Calculated properties

| compound | space group | system | method | remark | result |
|---|---|---|---|---|---|
| m-ZrO₂ | - | strontium at the zirconium position neighboring tantalum at the zirconium position, q = -1 | r²SCAN | such values missed their lab check | ΔEB(O 1s) w.r.t. perfect bulk (initial-state approx., 1 atom, 5.8 Å from defect center) -0.33 eV |
| La interstitial in hydrogenated amorphous silicon carbonitride (a-SiCN:H, 21 at.% H) | - | Fermi level at the middle of the band gap | r²SCAN+rVV10 on r²SCAN geometries | not checked against measurements; the glass is a bond-switching model; the guest binds to a flaw of the glass in some cells | most stable charge state 1 e |
| bare wurtzite ZnO(10-10) | - | ordered monolayer of the amine C10H6F17N (R-NH2 → RNH2*, R = 1H,1H,2H,2H-perfluorodecyl) | optB88-vdW on rev-vdW-DF2 geometries | this kind of calculation missed its lab check | energetically most favorable coverage on a per-molecule basis (out of 1.99, 2.39 and 2.98) 1.99 molecules/nm² |
| reaction Mo((CH3)3CN)2(N(CH3)2)2(NH3)* → Mo((CH3)3CN)2(N(CH3)2)2(NH2)* + H* on Mo/N-terminated β-Mo2N(001) | - | - | harmonic transition-state theory on rev-vdW-DF2 | this method missed its lab check on barriers; the program warned about an electronic state; a much lower path may exist | log₁₀ of the forward rate constant kf (s⁻¹) at 200 °C -10.6; log₁₀ of the forward rate constant kf (s⁻¹) at 300 °C -6.3; log₁₀ of the forward rate constant kf (s⁻¹) at 400 °C -3.3 |
| monoclinic Ga₂O₃ | - | titanium at the gallium position neighboring zinc at the gallium position, charge +1, spin 1/2, on the Ga site with 4 O at a mean 1.84 Å and the Ga site with 6 O at a mean 2.00 Å, about C1 symmetry, nucleus: Zn with 4 O at 1.90 to 1.99 Å, part of the defect, 1.99 Å from the atom with the most spin | HSE06 | - | CQ(⁶⁷Zn) 21.3 MHz; asymmetry parameter η 0.76; ∫(ρ↑ − ρ↓) dV over the atom's Voronoi cell 0.003 electrons; s-orbital spin population in the atom's PAW sphere -0.003 electrons; p-orbital spin population in the atom's PAW sphere -0.005 electrons; integrated d spin density inside the atomic PAW sphere 0.010 electrons |
| the intermediate in the aqueous oxidation of the Ge-Si bond of GeH2(OH)-SiH3 (a cluster model of SiGe) by ClO⁻ | - | 3 further explicit waters, etchant at 1 mol/L, multistep oxidation; at this point: adduct | B3LYP-D4/C-PCM | - | length of the Ge–Si bond to the leaving group 2.396 Å |
| hexagonal Al₅W | P6₃22, #182 | carbon in an interstitial position neighboring the aluminum vacancy, V_Al at Wyckoff 2d | GGA-PBEsol | not checked against measurements | E_f − E_f,min for C sites, Al-rich limit bounded by zero native defect formation energy 1.61 eV; E_f − E_f,min for C sites, W-rich limit bounded by zero native defect formation energy 1.12 eV; relative formation energy of C (most stable site = 0) at chemical potentials midway between the two limits 1.37 eV |
| MFM capacitor at 0 V (ferroelectric: tetragonal P4mm BaTiO₃ (001), both electrodes: Al (001)) | - | 17 cation planes thick, ending in BaO, fcc Al strained to fit the film, started as one domain, polarity named as it started | r²SCAN+rVV10 | not checked against measurements; the film split into two opposed domains, so its polarization and field are only means; an electrode reconstructed | out-of-plane strain εzz in the middle of the film (vs. bulk at the same in-plane lattice constants) -0.9 % |
| nitrogen dangling bond with three Ga neighbours plus an added F atom, near the interface of a HfO₂ on GaN(0001) stack | - | N-face GaN(000-1)/HfO₂, interface no. 2, 1.2 Å on the GaN side | TASK | one site in one model; a lower structure may be missing; the passivant doesn't stay bonded at the defect; the defect moves or rebonds away from this site; its depth differs with its charge; the same calculation in HSE06 missed its lab check | defect transition level (-1/-2) above EV of GaN 0.66 eV |
| the reaction Ru(Me-amd)2(CO)2* → Ru(Me-amd)(CO)2* + Me-amd* on Ru(0001) precovered with 7.5 O per nm² | - | 1.59 nm² cell, Me-amd: N,N'-dimethylacetamidinate | optB88-vdW//rev-vdW-DF2 | the same calculation in rev-vdW-DF2 missed its lab check on clean surfaces' barriers; the barrier may be far too high, as the path may not begin at the reactant's lowest pose; the clean surface was searched harder than the layer; it binds differently on the clean surface | TS energy shift, covered minus clean surface, gas-referenced 2.67 eV |
| YAl3N4 | Cm | Sr on Y's site, an ordered alloy, in the growth that favours it most, with chemical potentials relative to the elements of -0.75 eV for Sr and -2.89 eV for Y | r²SCAN with HSE06 band edges + a polaron self-interaction correction | the host itself is unstable; the chemical potentials are unsure; not checked against measurements | energy of formation for net charge 0 with the electron chemical potential at the VBM 2.43 eV |
| gaseous GeF2(OH) | - | name: difluoro(hydroxo)germanium | binary-encounter-Bethe (BEB) theory on G0W0 levels//ωB97X-D3(BJ) | not checked against measurements | total ionization cross section at an incident electron energy of 12 eV 0.0588 Å²; total ionization cross section at an incident electron energy of 15 eV 0.300 Å²; total ionization cross section at an incident electron energy of 20 eV 1.51 Å²; total ionization cross section at an incident electron energy of 30 eV 3.74 Å²; total ionization cross section at an incident electron energy of 50 eV 5.98 Å²; total ionization cross section at an incident electron energy of 70 eV 6.82 Å² |
| 3C-SiC | F-43m | Au on Si's site, 3C polytype, charge +2, spin 1/2, about C3v symmetry, nucleus: C with 3 Si at 1.88 Å and 1 Au at 2.10 Å, with the most spin | r²SCAN on HSE06 geometries | - | ∫(ρ↑ − ρ↓) dV over the atom's Voronoi cell 0.346 electrons |
| a-InGaZnO₄ at a low density of 5.53 g/cm³ | - | O atom (of a hydroxyl; neighbours Zn at 1.96 Å (which has 5 O), Zn at 2.11 Å (5 O), In at 2.26 Å (5 O); H at 0.974 Å; 0.97 Å from the defect) at interstitial H (charge +1; as a hydroxyl; nearest metals Zn at 2.3 Å, Zn at 2.4 Å, In at 2.5 Å, Ga at 2.7 Å and Ga at 3.4 Å) | LAK with a full core hole on r²SCAN geometries | such values missed their lab check; a learned potential made the glass | shift in the O K-edge absorption threshold with respect to the same atom without the defect 2.35 eV; defect-induced shift of the same atom's O K-edge absorption centroid 0.91 eV |
| α-cristobalite SiO2(101) with 4.9 single silanols per nm² | - | band of the O-H stretch of weakly hydrogen-bonded OH bonded to Si (the higher in wavenumber of 2 such; 3 modes per cell) at the reacting site before the step O-H* + HfBr4 → O-HfBr3* + HBr, 1.6 nm² cell | r²SCAN+rVV10 | such values missed their lab check in r2SCAN+rVV10; rough for a hydrogen-bonded group | anharmonic vibrational frequency in the Morse approximation 3582 cm^-1 |
| hexagonal AuSn | P6₃/mmc, #194 | NiAs-type crystal, [1-100] shear loading on (0001), cell otherwise free to relax | r²SCAN | - | lowest Christoffel eigenvalue ρv² over all propagation directions at 12.2% shear strain 7.2 GPa |
| Re solute at the Σ3 (112)[1-10] STGB in fcc Cu | - | one solute per 0.63 nm² of boundary area | r²SCAN | only its sign was checked against measurements | Rice-Wang change in work of separation per solute atom, solute at its most stable site on either fracture surface (negative if embrittling) 0.11 eV; ΔW_sep per unit area with the solute on its preferred fracture surface, at the most stable site 0.03 J/m² |
| the reaction Zn(C2H5)Cl* → ZnCl* + C2H5* on Ir(111) | - | - | r²SCAN+rVV10//rev-vdW-DF2 | this method puts whole depositions too far uphill; a bond is so stretched that an adsorbate may be little more than its pieces | reaction energy for separately adsorbed reactants and products -0.72 eV |
| the gas-phase protolysis In(CH3)(NH2)2 + NH3 → In(NH2)3 + CH4 | - | - | CCSD(T)//ωB97X-D3(BJ) | - | enthalpy of reaction at 298 K -23.2 kJ mol⁻¹ |
| gas-phase dissociative electron attachment e⁻ + Nb(O)H(OiPr)2 → Nb(O)H(OiPr) + OiPr⁻ | - | - | r²SCAN-D4//ωB97X-D3(BJ) | not checked against measurements | thermochemical threshold at 0 K 3.18 eV |
| amorphous In-Ga oxide (In:Ga = 2:1) | - | O atom (bonded to 3 In and 1 Ga; 2.65 Å from the defect) at interstitial H (charge +1; as a hydroxyl; nearest metals In at 2.5 Å, In at 2.5 Å, In at 2.8 Å, In at 3.0 Å and In at 3.1 Å) | LAK on r²SCAN geometries | such values missed their lab check; a learned potential made the glass | ¹⁷O quadrupole coupling constant (C_Q) 2.33 MHz |
| neutral Si–O bond hydrolysis in SiF₃–OSiH₃ (SiO₂ cluster model) in water | - | pure water, 6 explicit water molecules added, associative alternative to the lowest pathway identified | PBE0-D3(BJ)/SMD//B3LYP-D4 | this method missed its lab check; rough, as a constrained structure stands in for a saddle | largest free energy barrier at 25 °C measured from the reactants or any preceding minimum 33.0 kJ mol⁻¹ |
| zinc-blende GaAs | - | beryllium at the gallium position neighboring selenium at the arsenic position, defect charge 0, point group C3v | r²SCAN | - | mean bond length d_Be–As from the defect Be to its 3 nearest As atoms (64-atom host supercell, 1×1×1 k-mesh) 2.283 Å; net integrated spin magnetization 0 Bohr magnetons |
| diamond cubic Si | Fd-3m, #227 | chlorine substitutional, charge 0, spin 1/2, about C1 symmetry, nucleus: Si with 3 Si at 2.31 Å, 4.35 Å from the atom with the most spin | r²SCAN on HSE06 geometries | may be spin-contaminated | ∫(ρ↑ − ρ↓) dV over the atom's Voronoi cell -0.357 electrons |
| the reaction Ru(chd)(CO)3* → Ru(cyclo[CH2CHCHCHCHCH])(CO)3* + H* on Al-terminated RuAl(100) precovered with 14.9 Al per nm² | - | 1.61 nm² cell, chd: 1,3-cyclohexadiene | RPBE//rev-vdW-DF2 | the surface itself rearranges; the layer is metastable; the reactant is unbound in this method, so this means little | activation energy (Ea) relative to the adsorbed reactant state 1.77 eV |
| gas-phase ligand exchange MnCp2 + Al(CH3)3 → Mn(CH3)Cp + Al(CH3)2Cp | - | - | r²SCAN-D4//ωB97X-D3(BJ) | not checked against measurements; a ground state's spin is unsure | enthalpy of reaction at 298 K 49.0 kJ mol⁻¹ |
| amorphous oxide with a metal composition of In:Ga:Zn = 3:1:2 | - | In atom (neighbours O at 2.05, 2.06, 2.13, 2.17 and 2.20 Å; nearest metal In at 3.38 Å; 5.12 Å from the defect) at an O vacancy with one H 2.7 Å away (charge 0; as H on metal; the missing O was bonded to 1 In, 1 Ga and 2 Zn; the metals nearest to the vacant site are Ga at 1.7 Å, In at 2.0 Å, Zn at 2.8 Å, Zn at 3.0 Å and Zn at 3.0 Å) | HSE06 on r²SCAN geometries | not checked against measurements; a learned potential made the glass; it may ionize in a larger cell; this method's Ga and In couplings were 30 to 70% too small in two measured radicals; the isotropic part lacks core polarization; this form is never the stable one in HSE06 | isotropic hyperfine parameter a for In-115 96.0 MHz; ¹¹⁵In HFCC (smallest-magnitude principal component) 93.0 MHz; intermediate-magnitude principal value of the ¹¹⁵In hyperfine tensor 93.0 MHz; ¹¹⁵In hyperfine interaction along the principal axis of strongest coupling 102 MHz |
| cubic Ag | Fm-3m, #225 | one nitrogen atom captured by a single vacancy | r²SCAN | not checked against measurements; a site further from the vacancy may bind it more | log10 of the vacancy concentration per host atom required to trap 50% of the N at 100 °C -2.2; log10 of the vacancy concentration per host atom required to trap 50% of the N at 400 °C -1.6; log10 of the vacancy concentration per host atom required to trap 50% of the N at 800 °C -1.4 |
| amorphous indium gallium oxide with an atomic In:Ga ratio of 1:5 | - | Ga atom (bonded to 5 O; 3.71 Å from the defect) at interstitial H (charge +1; as a hydroxyl; nearest metals Ga at 2.4 Å, Ga at 2.5 Å, Ga at 2.7 Å, Ga at 2.7 Å and In at 3.5 Å) | HSE06 on r²SCAN geometries | such values missed their lab check; a learned potential made the glass; includes a lasting rearrangement of the glass | ⁷¹Ga QCC (C_Q) -21.8 MHz |
| amorphous indium gallium oxide with an atomic In:Ga ratio of 1:2 | - | Ga atom (with a share of the trapped electrons; neighbours O at 1.84, 1.89 and 1.94 Å; nearest metal In at 2.74 Å; 1.8 Å from the defect) at an O vacancy (charge 0; the missing O was bonded to 2 In and 1 Ga; nearest metals In at 1.8 Å, Ga at 1.8 Å, In at 2.5 Å, Ga at 3.6 Å and Ga at 3.6 Å) | r²SCAN | not checked against measurements; a learned potential made the glass; with the core hole its sign may differ | initial-state Ga 1s core-level binding energy shift relative to the Ga average in the defect-free film 0.08 eV; initial-state chemical shift of the Ga 1s XPS binding energy from the same atom's defect-free value 0.35 eV |
| reaction HCl* → Cl* + H* on Al-terminated Al₃Ta(110) precovered with 9.3 C per nm² | - | slab cell with a surface area of 1.4 nm² | optB88-vdW//rev-vdW-DF2 | the same calculation in rev-vdW-DF2 missed its lab check on clean surfaces' barriers; the layer has a lower arrangement that the search missed; the barrier may be far too high, as the path may not begin at the reactant's lowest pose; the surface itself rearranges; the layer rearranges into a higher form than its reference, and a lower one may exist; the search may have missed a lower arrangement of the layer; may include a further rebuilding of the surface | TS energy shift, covered minus clean surface, gas-referenced 0.18 eV |
| amorphous oxide with a metal composition of In:Ga:Zn = 2:3:1 | - | O atom (bonded to 1 In, 1 Ga and 1 Zn; 1.54 Å from the defect) at interstitial H (charge -1; as a hydroxyl; nearest metals Zn at 2.3 Å, Zn at 2.4 Å, In at 2.6 Å, Ga at 2.6 Å and Ga at 2.7 Å) | r²SCAN | not checked against measurements; a learned potential made the glass; metals trap two of the electrons, and in HSE06 such forms are almost never as stable as charge +1; includes a lasting rearrangement of the glass; without the cell's charged background, about 0.2 eV higher per unit of positive charge; with the core hole its sign may differ | initial-state O 1s core-level binding energy shift relative to the O average in the defect-free film -0.25 eV; initial-state chemical shift of the O 1s XPS binding energy from the same atom's defect-free value 0.00 eV |